Computed values

Compound, System, Theory, Remark, Quadrupole coupling C_Q of ¹⁷O [MHz]
amorphous InGaZnO4 (a-InGaZnO4), "O atom (bonded to 2 Ga and 1 Zn at 1.84 to 1.92 Å), pristine structure from quench run 4", LAK on r²SCAN geometries, such values missed their lab check; a learned potential made the glass, 4.36